According to HISS, interstitial O near the SiO$_{2}$/4H-SiC interfaces on both polar faces (0.3 Å deep on the 4H-SiC side of interface 1, Si-face 4H-SiC(0001)/SiO$_{2}$, 1 C + 1 Si bonds at q = 0, 2 Si bonds at q = -2) (remark: one site in one model; shallow levels aren't counted; the defect moves or rebonds away from this site; its depth differs with its charge) has a stable charge with the Fermi level at the VBM of 4H-SiC of 0.00 e and a stable charge with the Fermi level at the CBM of 4H-SiC of -2 e.